First-principles data

| compound | space group | case | method | result | experiment |
|---|---|---|---|---|---|
| Ti$_3$CdC$_2$ MAX phase | - | - | DFT (r2SCAN) | density 5.81 g/cm^3; formation energy ΔE$_{cp}$ relative to the most competing phases -8 meV atom⁻¹; cohesive energy 5.84 eV atom⁻¹; total DOS at the Fermi energy 0.34 per eV per atom | - |
| AcNi2Ge2 | C2/c | - | DFT (r2SCAN) | density 8.70 g/cm^3; formation energy ΔE$_{cp}$ relative to the most competing phases -15 meV atom⁻¹; cohesive energy 4.75 eV atom⁻¹; total DOS at the Fermi energy 0.60 per eV per atom | - |
| tricalcium divanadate (Ca$_3$V$_2$O$_8$) | Cmce, #64 | - | r²SCAN0 | ε$_∞$ 3.18; lowest zone-center optical phonon frequency 97 cm⁻¹; ω$_{max}$(Γ) with LO–TO splitting 966 cm⁻¹ | - |
| MgRh$_2$P | Pnma, #62 | - | r²SCAN, Reuss's bound at 300 K | r2SCAN Reuss-averaged bulk modulus at 300 K 149.2 GPa | - |
| Sc$_5$Al$_4$ | P6$_3$/mcm, #193 | - | DFT-PBEsol | computed VBM–CBM gap 0.00 eV | - |
| Cu$_2$CdSiSeS$_3$ | Cm, #8 | - | an optimally tuned hybrid with spin-orbit coupling | computed VBM–CBM gap 2.40 eV | - |
| Ba$_2$LuBiO$_6$ | R-3, #148 | (01-12) facet | DFT (r2SCAN) | surface energy 1.08 J/m2 | - |
| BaIn2Sb4 | Pnma | - | r²SCANh | E$_g$ (r2SCANh) 0.72 eV | band gap 0.1 eV (approximate) |
| Zn3Ta2O8 | C2/c | - | DFT (r2SCAN) | formation energy from the elements -2.44 eV atom⁻¹ | - |
| GePN$_3$ | Cc, #9 | - | DFT (r2SCAN) | formation energy from the elements -0.27 eV atom⁻¹ | - |
| CuHg2Te3 | Imm2 | - | r²SCAN+rVV10 | formation energy from the elements -0.11 eV atom⁻¹ | - |
| Ba$_2$MgCoV$_2$F$_{14}$ | C2/c, #15 | - | r²SCAN+U | shear elastic modulus 25 GPa; Young's modulus E 67 GPa | - |
| Y$_2$Zr$_3$Si$_4$ | P2$_1$/c, #14 | - | r²SCAN, harmonic | lowest zone-centre optical mode frequency calculated with r2SCAN (negative if imaginary) 118 cm⁻¹; frequency of the top phonon branch at Γ at the r2SCAN level, ignoring LO-TO splitting 362 cm⁻¹; lowest r2SCAN phonon frequency at zone-boundary points q = G/2 (negative if imaginary) 71 cm⁻¹; frequency of the leading phonon instability in r²SCAN (negative, 0 if no mode is unstable) 0 cm⁻¹; maximum phonon frequency (r2SCAN) 362 cm⁻¹; average phonon frequency (r2SCAN) 213 cm⁻¹ | - |
| SrCu$_2$As$_2$ | I4/mmm, #139 | - | r²SCAN+rVV10, from the optical spectrum | ω$_p$,intra 3.86 eV | - |
| orthorhombic yttrium nickelate | - | - | DFT (r2SCAN) | density 6.18 g/cm^3; formation energy ΔE$_{cp}$ relative to the most competing phases -52 meV atom⁻¹ | - |
| HoFe6Ga6 | Immm, no. 71 | - | r²SCAN+DMFT at 600 K with a fixed double counting, paramagnetic, from the conductivity under 0.5 eV | ħω_p (DMFT, σ(ω) integrated from 0 to 0.5 eV) 3.84 eV | - |
| SrGe$_2$O$_5$ | Pbam, #55 | - | hybrid DFT (HSE06) | computed direct gap E$_g$^dir 4.24 eV | - |
| Bi$_2$Se$_2$S | Pnma, #62 | - | r²SCAN+rVV10 | density 7.45 g/cm^3; formation energy ΔE$_{cp}$ relative to the most competing phases 10 meV atom⁻¹; cohesive energy 3.13 eV atom⁻¹ | - |
| In$_3$Se$_4$ | R-3m, #166 | - | r²SCAN, intrinsic part, bands filled at 300 K | σ$_{SH}$ (r2SCAN, spin ∥ spin current) 3 ħ/e S/cm; intrinsic spin Hall conductivity calculated with r²SCAN 4 ħ/e S/cm | - |
| NbTe$_5$ | Cmcm, #63 | (010) facet | r²SCAN+rVV10 | workfunction 4.24 eV | - |
| BeCdGe$_2$As$_4$ | I-4, #82 | - | r²SCAN+rVV10 | volume 22.2 Å^3/atom | - |
| zinc blende beryllium telluride | - | temperature: 300 | r²SCAN+rVV10 | c-axis lattice thermal conductivity at 300 K from the Boltzmann transport equation with r2SCAN 83.50 W/(m·K) | - |
| TaI$_2$Cl$_2$ | Immm, #71 | - | strained cells' stresses (r²SCAN+rVV10) | P-wave modulus M as provided to AMSET 35 GPa | - |
| CuS$_2$Br$_6$ | P-1, #2 | - | rev-vdW-DF2 | magnetic moment per atom 0.00 μB per atom | - |